At the HSE06 + SOC level, p-type conduction in Si-III shows a Seebeck coefficient at 900 K (doping 1e+18 per cm³) of 7 μV/K, a Seebeck coefficient at 900 K (doping 1e+19 per cm³) of 21 μV/K, a Seebeck coefficient at 900 K (doping 1e+20 per cm³) of 119 μV/K and a Seebeck coefficient at 900 K (doping 1e+21 per cm³) of 77 μV/K. According to r2SCAN + SOC, conduction electrons in C2LaRh [P4_1] (remark: The undoped crystal's own electrons and holes change the coefficient by 10 μV/K or more up to 10²⁰ per cm³ at 300 K, up to 10²¹ at 600 K and up to 10²¹ at 900 K, and the second set's often at heavier doping and lower temperature too. Those values, of which some even have their sign reversed, hang on the gap, and on giving electrons and holes the same relaxation time. r2SCAN can close a real gap. HSE06 gives these bands a gap of 0.19 eV) has a Seebeck coefficient at 900 K (doping 1e+20 per cm³) of -3 μV/K. At the HSE06 + SOC level, electrons in CsSCN [Pnma] shows a Seebeck coefficient at 900 K (doping 1e+18 per cm³) of -745 μV/K, a Seebeck coefficient at 900 K (doping 1e+19 per cm³) of -547 μV/K, a Seebeck coefficient at 900 K (doping 1e+20 per cm³) of -350 μV/K and a Seebeck coefficient at 900 K (doping 1e+21 per cm³) of -162 μV/K. According to HSE06 + SOC, electrons in AgSnAsTe3 [P21/m] has a Seebeck coefficient at 900 K (doping 1e+18 per cm³) of -127 μV/K. At the HSE06 + SOC level, p-type conduction in F6Rb2Th [P-62m] (remark: The holes are so heavy that they may hop rather than move in bands, which the calculation assumes) shows a Seebeck coefficient at 900 K (doping 1e+18 per cm³) of 884 μV/K, a Seebeck coefficient at 900 K (doping 1e+19 per cm³) of 686 μV/K, a Seebeck coefficient at 900 K (doping 1e+20 per cm³) of 487 μV/K and a Seebeck coefficient at 900 K (doping 1e+21 per cm³) of 291 μV/K. At the HSE06 + SOC level, p-type conduction in CuGaSe4Si [I-4] shows a Seebeck coefficient at 900 K (doping 1e+18 per cm³) of 788 μV/K, a Seebeck coefficient at 900 K (doping 1e+19 per cm³) of 590 μV/K, a Seebeck coefficient at 900 K (doping 1e+20 per cm³) of 392 μV/K and a Seebeck coefficient at 900 K (doping 1e+21 per cm³) of 202 μV/K. At the r2SCAN + SOC level, p-type conduction in AuLaSb [P6_3/mmc] (remark: The undoped crystal's own electrons and holes change the coefficient by 10 μV/K or more up to 10²⁰ per cm³ at 300 K, up to 10²⁰ at 600 K and up to 10²⁰ at 900 K, and the second set's often at heavier doping and lower temperature too. Those values, of which some even have their sign reversed, hang on the overlap, and on giving electrons and holes the same relaxation time. r2SCAN can close a real gap) shows a Seebeck coefficient at 900 K (doping 1e+18 per cm³) of -2 μV/K, a Seebeck coefficient at 900 K (doping 1e+19 per cm³) of 1 μV/K and a Seebeck coefficient at 900 K (doping 1e+20 per cm³) of 24 μV/K. According to HSE06 + SOC, electrons in 27R-SiC [R3m] has a Seebeck coefficient at 900 K (doping 1e+18 per cm³) of -606 μV/K, a Seebeck coefficient at 900 K (doping 1e+19 per cm³) of -408 μV/K, a Seebeck coefficient at 900 K (doping 1e+20 per cm³) of -214 μV/K and a Seebeck coefficient at 900 K (doping 1e+21 per cm³) of -88 μV/K.